Computed values

HSE06@PBE run on GaAlB2N4 in P3m1, (11-20) surface, 7.2 Å film finished: electron affinity = 2.63 eV
HSE06@PBE run on ordered Ge₀.₅Si₀.₅O₂ (110) surface in No. 109, 6.5 Å slab finished: electron affinity = 5.02 eV
LDA run on MgO in Fm-3m, (001) surface, 8.5 Å film finished: electron affinity = 1.79 eV [experimental value: MgO (Fm-3m): electron affinity = 0.85 eV]
r2SCAN run on ordered Sc₀.₅In₀.₅N, (11-20)-cut slab, about 7 Å thick, with yttrium in place of the outermost scandium finished: electron affinity = 2.77 eV
PBE run on HfSnO4 in Cmmm, (010) surface, 13.8 Å film finished: electron affinity = 5.57 eV
PBEsol run on ZrPtS2Se2, I substituting for S (next to 1 Pt and 2 Zr) in a sheet, 12.5% I (remark: doubtful) finished: electron affinity = 5.30 eV
LDA run on zincblende GaSb (110) surface in No. 216, 12.8 Å slab finished: electron affinity = 4.29 eV [experimental value: electron affinity = 4.06 eV (single crystal, (110) face, photoelectric threshold minus gap)]
HSE06@PBE run on theta-Al₂O₃ (100) surface in No. 12, 11.5 Å slab finished: electron affinity = 2.07 eV [experimental value: Al2O3 (phase not stated): electron affinity = 1.92 eV]